compound & space group & case & functional & remark & result \\
\hline
Al$_9$Cu$_4$Pt$_2$ & R3 & - & r²SCAN & - & density of electronic states g(E) within roughly 0.4 eV on either side of the Fermi level 0.219 states/eV per atom \\
Mo3Ir & Pm-3n & La substituting for Mo, 1 in 24 & HSE & - & density of electronic states g(E) within roughly 0.4 eV on either side of the Fermi level 0.882 states/eV per atom \\
AlMo$_2$N$_4$W & P3m1 & neutral N vacancy (V$_\text{N}$) (next to 1 Mo and 3 W), 32-atom cell & GGA-PBEsol & - & density of electronic states g(E) within roughly 0.4 eV on either side of the Fermi level 0.490 states/eV per atom \\
Al$_7$FGa$_7$O$_{13}$ & R3 & - & DFT-LDA & - & density of electronic states g(E) within roughly 0.4 eV on either side of the Fermi level 0.101 states/eV per atom \\
AlCr & P4/nmm & neutral Al vacancy (V$_\text{Al}$), 32-atom cell & r²SCAN & - & density of electronic states g(E) within roughly 0.4 eV on either side of the Fermi level 0.617 states/eV per atom \\
AgCa$_2$Ge$_3$Zn$_4$ & P$\bar{4}$m2 & - & r²SCAN+D3(BJ)-ATM & - & density of electronic states g(E) within roughly 0.4 eV on either side of the Fermi level 0.242 states/eV per atom \\
B2 CoGa & Pm-3m & Rh substituting for Ga, 1 in 16 & GGA-PBEsol & - & density of electronic states g(E) within roughly 0.4 eV on either side of the Fermi level 0.741 states/eV per atom \\
Co$_7$Ge$_3$Si$_3$Zr$_4$ & R3m & neutral Co vacancy (V$_\text{Co}$) (12-fold site), 34-atom cell & GGA-PBEsol & doubtful: the average over energy may be far from the value at the Fermi level itself, and can even change the other way & density of electronic states g(E) within roughly 0.4 eV on either side of the Fermi level 0.527 states/eV per atom \\
Al$_2$Co$_2$Ti & I4/mmm & Pb atom occupying an Al lattice site (Pb$_\text{Al}$), 1 in 10 & GGA-PBEsol & - & density of electronic states g(E) within roughly 0.4 eV on either side of the Fermi level 0.932 states/eV per atom; degree of spin polarisation around E$_F$ -29.28 %; total magnetization of the cell 13.36 μ_B; maximum site-projected spin moment 1.377 μ_B \\
Ca$_4$MgSn$_3$ & C2/c & neutral N in an interstitial position (N$_\text{i}$), 32-atom cell & OFR2 & - & density of electronic states g(E) within roughly 0.4 eV on either side of the Fermi level 0.569 states/eV per atom \\
Zr5AlSb3 & P63/mcm & Hg substituting for Al, 1 in 4 & r²SCAN & - & density of electronic states g(E) within roughly 0.4 eV on either side of the Fermi level 0.459 states/eV per atom \\
SnPtSe4 & P-3m1 & - & HSE06+D3(BJ) & - & density of electronic states g(E) within roughly 0.4 eV on either side of the Fermi level 0.101 states/eV per atom \\
Bi2O2Te & I4/mmm & - & mBEEF & - & density of electronic states g(E) within roughly 0.4 eV on either side of the Fermi level 0.052 states/eV per atom \\
stannite-type Cu$_2$GeMnSe$_4$ & - & - & GGA-PBEsol & - & density of electronic states g(E) within roughly 0.4 eV on either side of the Fermi level 0.227 states/eV per atom; degree of spin polarisation around E$_F$ 12.10 %; maximum site-projected spin moment 4.028 μ_B \\
Ca$_2$LaN$_2$ & R$\bar{3}$m & neutral Ca vacancy (V$_\text{Ca}$), 35-atom cell & DFT-LDA & - & density of electronic states g(E) within roughly 0.4 eV on either side of the Fermi level 0.198 states/eV per atom \\
HfSe$_4$ & P4/mcc & - & r²SCAN & - & density of electronic states g(E) within roughly 0.4 eV on either side of the Fermi level 0.112 states/eV per atom; polycrystalline shear modulus in the Voigt-Reuss-Hill approximation 33.61 GPa; Young's modulus (Voigt–Reuss–Hill average) 80.42 GPa; single-crystal elastic constant C11 110.1 GPa; single-crystal elastic constant C12 26.15 GPa; single-crystal elastic constant C13 2.80 GPa \\